When tetragonal CoCd$_3$In$_8$Sn$_4$As$_{16}$ [I$\bar{4}$m2] is calculated with r²SCAN+rVV10, the formation energy per atom is -0.24 eV/atom.

We ran r²SCAN+rVV10 on tetragonal ordered GeTe$_{0.8}$Se$_{0.2}$ [I4/mmm] and found that its formation energy per atom is -0.03 eV/atom.

We ran r2SCAN on Ti9SnO20 [C2/m] and found that its formation energy per atom is -3.16 eV/atom.

When rhombohedral UPu$_6$O$_{12}$ [R$\bar{3}$] is calculated with r2SCAN, the formation energy per atom is -3.57 eV/atom.

We ran r2SCAN on rhombohedral Sr$_6$P$_3$N [R$\bar{3}$c] and found that its formation energy per atom is -1.13 eV/atom.

When orthorhombic Ba$_5$P$_4$ [Pnma] is calculated with r²SCAN+rVV10, the formation energy per atom is -1.29 eV/atom.

We ran r²SCAN+rVV10 on orthorhombic Sr$_7$In$_3$N$_2$ [Cmmm] and found that its formation energy per atom is -0.66 eV/atom.

Measurements on Zn3N2 (cubic D5_3 type, Ia-3) find a formation enthalpy of -22.2 kJ/mol (298 K). When anti-bixbyite Zn$_3$N$_2$ (spin polarization neglected) is calculated with r²SCAN+rVV10, the formation energy per atom is -0.07 eV/atom.

When cubic V$_6$GaBi [Pm$\bar{3}$] is calculated with r2SCAN, the formation energy per atom is -0.06 eV/atom.

We ran HSE06 on Ag3Cu3P2S8 [P1] and found that its formation energy per atom is -0.34 eV/atom.

We ran r²SCANh on triclinic ordered Mg$_{0.5}$Hg$_{0.5}$SiSb$_{0.0625}$As$_{1.9375}$ [P1] and found that its formation energy per atom is -0.24 eV/atom.

When rhombohedral LaAgAl$_2$ [R$\bar{3}$m] is calculated with r2SCAN, the formation energy per atom is -0.45 eV/atom.

When cubic ScO [Fm$\bar{3}$m] is calculated with r2SCAN, the formation energy per atom is -3.12 eV/atom.

When monoclinic NdTa$_3$O$_9$ [P2$_1$/m] is calculated with HSE06, the formation energy per atom is -3.14 eV/atom.

When monoclinic SrMg$_9$Ag$_3$ [C2/m] is calculated with r2SCAN, the formation energy per atom is -0.14 eV/atom.

We ran r2SCAN on cubic Al$_{31}$Si [Pm$\bar{3}$m] (spin polarization neglected) and found that its formation energy per atom is 0.02 eV/atom.

We ran HSE06 on monoclinic BaTi(AsO$_4$)$_2$ [C2/m] and found that its formation energy per atom is -2.19 eV/atom.

When hexagonal CoGa$_6$Ge$_2$ [P$\bar{6}$2m] is calculated with r2SCAN, the formation energy per atom is 0.07 eV/atom.

When monoclinic SnV$_4$O$_{12}$ [P2/c] is calculated with HSE06, the formation energy per atom is -2.21 eV/atom.

When monoclinic HfNi$_3$Ge$_2$ [C2/m] is calculated with r2SCAN, the formation energy per atom is -0.49 eV/atom.

When triclinic KCa$_7$(O$_2$)$_8$ [P1] is calculated with r²SCAN0, the formation energy per atom is -1.92 eV/atom.

We ran r2SCAN on orthorhombic NbV$_2$C [Cmcm] and found that its formation energy per atom is -0.42 eV/atom.

We ran r²SCAN+rVV10 on monoclinic ordered K$_{0.5}$Na$_{1.5}$Ga$_2$Te$_3$ [C2/m] and found that its formation energy per atom is -0.77 eV/atom.

When Cs2HgO2 [I4/mmm] is calculated with r2SCAN, the formation energy per atom is -1.16 eV/atom.